Measurements on NaF (Fm-3m) find a zone-centre LO phonon of 418 cm⁻¹ (cubic). We ran LDA on rock-salt sodium fluoride and found that its highest phonon at Γ with LO-TO splitting is 428 cm⁻¹ and its LO phonon at Γ is 428 cm⁻¹. We ran vdW-DF3-opt2 on AgAuTe4 in P2/c, monoclinic (remark: the same as without the splitting, since it is a metal in vdW-DF3-opt2) and found that its highest phonon at Γ with LO-TO splitting is 162 cm⁻¹. We ran RPBE on WOCl4 in I4 and found that its highest phonon at Γ with LO-TO splitting is 1009 cm⁻¹. Experiment gives GaAs (F-43m) a zone-centre LO phonon of 292 cm⁻¹ (300 K, Raman) and a zone-centre TO phonon of 269 cm⁻¹ (zincblende, 300 K, high-resistivity, oscillator fit to infrared data). When zinc-blende gallium(III) arsenide is calculated with r2SCAN, harmonic, the highest phonon at Γ with LO-TO splitting is 287 cm⁻¹ and the TO phonon at Γ is 265 cm⁻¹. When KEuGeS4 in P21 is calculated with vdW-DF3-opt2 (remark: the same as without the splitting, since it is a metal in vdW-DF3-opt2), the highest phonon at Γ with LO-TO splitting is 396 cm⁻¹. Measurements on AlAs (F-43m) find a zone-centre LO phonon of 402 cm⁻¹ (zincblende). When zinc-blende aluminium arsenide in F-43m, cubic is calculated with PBEsol, the highest phonon at Γ with LO-TO splitting is 389 cm⁻¹ and the LO phonon at Γ is 389 cm⁻¹. When alpha-potassium hydrogen fluoride in I4/mcm, tetragonal is calculated with r2SCANh, the highest phonon at Γ with LO-TO splitting is 1694 cm⁻¹. When Ruddlesden-Popper distrontium titanate in I4/mmm, tetragonal is calculated with BLYP, the highest phonon at Γ with LO-TO splitting is 665 cm⁻¹.